DFT results

Crystal	Symmetry	Functional	Result
MoGaAs	Fdd2	r2SCAN meta-GGA	B$_{0}$ 141 GPa
MnCu$_{4}$Sn	F-43m	r2SCAN meta-GGA	net magnetization 0.00 μB per atom